First-principles data

| Formula | Space group | Case | Method | Calculated band gap [eV] | measured |
|---|---|---|---|---|---|
| RuCu3Al3 | R3m | - | r2SCAN+SOC | 0.0 | - |
| C40 TiSi2 | P6222 | +1.5% uniaxial strain along [1-100] | HSEsol | 0.0 | unstrained TiSi2 (ε): band gap 0 eV (metallic, no gap) |